Computed values

compound & symmetry & case & functional & remark & result \\
\hline
originally bare RuO$_2$(110) in which 7.7 O per nm² were replaced by 2 Cl apiece & - & reaction O(surface) + 2 HCl(g) → 2 Cl(surface) + H2O(g), 1.18 nm² supercell & RPBE//r²SCAN+rVV10 & not checked against measurements; a rebuilt layer, which a real surface needn't reach; its electronic state is in doubt & mean reaction energy (from zero up to this coverage) -0.42 eV; mean reaction energy (from 3.4 per nm² up to this coverage) 0.29 eV \\
2H-WS2 & P63/mmc & interstitial Ru & DD-RSH-CAM & a lower state may be missing; this method missed its lab check on levels & zero phonon line (electron capture at charge +1) 1.01 eV; relaxation energy (electron capture at charge +1) 0.13 eV; mean phonon energy (electron capture at charge +1) 39 meV; lower bound on the Huang Rhys factor (electron capture at charge +1) 3.2; classical barrier to nonradiative capture (electron capture at charge +1) 1.57 eV; emission peak if radiative (electron capture at charge +1) 0.89 eV \\
hydroxyl-covered monoclinic HfO$_2$($\bar{1}$11) with OH densities of 2.3 nm⁻² (terminal) and 2.3 nm⁻² (bridging) & - & surface Hf atom (bonded to 6 O, and to N of the adsorbate; 1.6 Å below the adsorbate-free surface's top heavy atom) beside the adsorbed product of the step (O)2Hf(NMe2)2* + H2O → (O)2Hf(NMe2)(OH)* + HNMe2 (earlier: Hf(NMe2)4 binds at O-H and loses NMe2 as HNMe2, then the grafted group loses NMe2 as HNMe2 to another O-H), at a coverage of 0.76/nm² & r²SCAN ΔSCF on r²SCAN+rVV10 geometries & its lab check passed, but had no case like this; its calibration, in a metal, may not carry over; the product may have lower forms; less sure for a transition metal in a compound & core-level Hf 4f7/2 binding energy (from the vacuum level of the adsorbate-free surface, calibrated to one measured line) 21.41 eV \\
the gas-phase dissociation CuCp(NH3) → CuCp + NH3 & - & - & ωB97M-V//ωB97X-D3(BJ) & not checked against measurements & bond dissociation energy at 0 K 1.41 eV \\
InMe3 adsorbed on bare wurtzite ZnO(10-10) & - & coverage 0.75 per nm², reacted: split into InC2H6 (on O) and CH3 (on Zn), 1 In-C bond opened & r²SCAN+rVV10 & not checked against measurements; other products may be lower & reactive adsorption energy from the gas (negative if exothermic) -2.08 eV \\
SiCl$_3$I* → SiCl$_3$* + I* on the Si-terminated (10$\bar{1}$1) surface of hexagonal MoSi$_2$ & - & - & harmonic transition-state theory on rev-vdW-DF2 & this method missed its lab check on barriers & log10 of the forward rate constant in s⁻¹ (200 °C) 9.5; log10 of the forward rate constant in s⁻¹ (300 °C) 10.0; log10 of the forward rate constant in s⁻¹ (400 °C) 10.4; log10 of the reaction probability per collision from the gas (300 °C) -2.4 \\
low-density amorphous InGaZnO$_4$ (4.75 g/cm³) & - & O atom (bonded to 1 In and 2 Ga; 3.62 Å from the defect) at an O vacancy (charge 0; the missing O was bonded to 3 In; nearest metals In at 1.7 Å, In at 1.9 Å, In at 2.0 Å, Zn at 3.1 Å and Zn at 3.4 Å) & LAK on r²SCAN geometries & such values missed their lab check; a learned potential made the glass & quadrupole coupling C_Q of ¹⁷O 5.06 MHz \\
amorphous SiOCN network in which 11% of the atoms are hydrogen (simulation cell Si$_{40}$O$_{40}$N$_{18}$C$_{10}$H$_{14}$) & - & reaction Si-C + H2 → Si-H + H-C of one molecule with one Si-C bond, at one 1.93 Å bond picked as typical, with the attacked Si bonded to 1 O, 1 N and 2 C, and the leaving C to 4 Si at angles of 102°, 107° and 113° to the bond & transition-state theory on r²SCAN+rVV10 & not checked against measurements; the glass is a bond-switching model; other bonds change too; may be several orders of magnitude too high; no tunnelling or back reaction & log10 of the rate constant in s⁻¹ (once the molecule is beside the bond, 25 °C) -2.5; log10 of the rate per bond in s⁻¹ (in equilibrium with the gas at 1 bar, 25 °C) -42.0 \\
cubic diamond (C) & - & (Si$_{C}$ + H$_{i}$) complex, charge -1, C3v symmetry, atom: the defect's H, with 1 Si and 3 C as neighbours & r²SCAN & - & single-atom (Einstein) wavenumber (stiffest axis, with all other atoms held) 2725 cm-1; single-atom (Einstein) wavenumber (middle axis, with all other atoms held) 1863 cm-1; single-atom (Einstein) wavenumber (softest axis, with all other atoms held) 1851 cm-1 \\
vacuum-separated Hf$_{0.5}$Zr$_{0.5}$O$_2$ (110) slab containing 16 cation layers and constructed from the monoclinic structure (space group P21/c) & - & alternating Hf/Zr atomic layers, clean surfaces & r²SCAN+rVV10 & not checked against measurements & spacing between cation layers 7 and 8 (counted from the face with the higher vacuum level) 1.509 Å; spacing between cation layers 8 and 9 (counted from the face with the higher vacuum level) 2.113 Å; spacing between cation layers 9 and 10 (counted from the face with the higher vacuum level) 1.509 Å; spacing between cation layers 10 and 11 (counted from the face with the higher vacuum level) 2.117 Å; spacing between cation layers 11 and 12 (counted from the face with the higher vacuum level) 1.499 Å; spacing between cation layers 12 and 13 (counted from the face with the higher vacuum level) 2.143 Å \\
clean Si0.25Ge0.75(001)-2×1 & - & gain peak (mostly the Si-H stretch of SiH bonded to two Ge and Si) in the infrared difference spectrum (after less before, reacting groups only, field normal to the surface, 20 cm-1 line width) of the step SiH2Cl2(g) → SiHCl2* + H* (at the two atoms of one dimer (bare Si and bare Si)), 2.5 nm² surface cell & r²SCAN+rVV10 & not checked against measurements; this method's intensities are noisy on Si and Ge, and weak ones by twofold or more; the product may have lower forms & infrared intensity gained (per cell, as that of one line of the same height) 12 km/mol \\
wurtzite AlN alloyed with Sr and Zr at 25% and 25% of the cation sites, respectively & - & σ = 0, single SQS configuration, Al$_{24}$Sr$_{12}$Zr$_{12}$N$_{48}$ & r²SCAN+rVV10 & - & density 4.386 g/cm³; effective polar phonon frequency (perpendicular to c) 455 cm-1; effective polar phonon frequency (along c) 391 cm-1 \\
bilayer of WSSe (S-W-Se from the bottom) on WSSe (Se-W-S from the bottom) midway between AbA BcB and AbA CaC stacking & - & planes listed from the bottom, A/B/C for anions, doped via symmetric top and back gates, Fermi-Dirac smearing of 300 K, atomic coordinates frozen & rev-vdW-DF2 with spin-orbit coupling & not checked against measurements & electronic free energy relative to AbA BcB stacking with 3×10¹³ electrons per cm² 16.74 meV per unit cell \\
α-Al2O3 & R-3c & Zr on Al's site, charge -1, spin 1, about C3 symmetry, nucleus: O with 3 Al at 1.78 to 1.91 Å and 1 Zr at 2.12 Å, 2.12 Å from the atom with the most spin, mean of 3 alike & r²SCAN on HSE06 geometries & - & quadrupole coupling eQVzz/h of ¹⁷O 2.43 MHz; net spin on the atom (in its Voronoi cell) 0.103 electrons \\
an extra Li atom in amorphous Ti37Al27C36 & - & relaxed from the largest voids, mean over sites & RPBE on r²SCAN geometries & the same calculation in r2SCAN missed its lab check; a learned potential made the glass; single hops understate the barrier to diffusion & barrier of the easiest single hop 0.91 eV; solution energy at the easiest hop's saddle (against bulk Li) 1.09 eV \\
bare Ir(111) & - & surface Ir atom (bonded to 9 Ir, and to Ru of the adsorbate; level with the adsorbate-free surface's top heavy atom) beside intact adsorbed RuO4, coverage 0.98 per nm² & PBEsol ΔSCF on r²SCAN+rVV10 geometries & its lab check passed, but had no case like this; at best metastable, as a reacted form is lower & core-level Ir 4f7/2 binding energy (from the Fermi level, calibrated to one measured line) 60.49 eV; core-level Ir 4f7/2 binding-energy shift (relative to the substrate's own line) -0.31 eV \\